crystal, symmetry, case, functional, ionization energy [eV]
ordered W0.5Mo0.5Se2, -, 2D form, DFT-HSE06, 5.60
yttrium chloride (YCl3), C2/m, "2D form, layer number N = 1", DFT (LDA), 8.43
BaSnO2, P21/c, "(010)-oriented surface, 5.5 Å thin film", DFT-PBEsol, 3.51
ordered ZnS0.4Se0.6, I-4m2, "(100)-oriented surface, 4.0 Å thin film", PBE+D4, 5.75